r2SCAN meta-GGA run on CsPbBr3 in P4/mbm finished: calculated band gap = 2.22 eV
r2SCAN meta-GGA run on FeGeOS in P4/nmm finished: magnetic moment per atom = 0.98 Bohr magnetons per atom
optB88-vdW run on YSc2InN4 in Cm (remark: doubtful: it includes the strain energy of another functional's geometry) finished: ΔEf = -1.72 eV per atom
DD-RSH-CAM run on CaO2 in I4/mmm, at 4 GPa finished: calculated band gap = 7.07 eV
MACE-MPA-0 (machine-learned potential) run on Ca2CdO3 in P-3m1 finished: ΔEf = -2.47 eV per atom
DFT (PBEsol) run on IrNiCu2 in C2/m, -2% biaxial strain parallel to (100) finished: electronic density of states near the Fermi level (within about 0.2 eV) = 0.910 states/eV per atom, avg. Fermi velocity vF = 3.037 10⁵ m/s, strain energy = 15.39 meV/atom, average in-plane normal stress (+ tensile, − compressive) = -10.99 GPa
HSE06+D3 run on C6H6N2O4S in Cc, +0.75% shear strain between [001] and [010] finished: calculated band gap = 3.92 eV
HSE06 hybrid DFT run on FeCo4Pt6Zn in Pmm2 (remark: doubtful: the cell isn't fully relaxed) finished: calculated band gap = 0.00 eV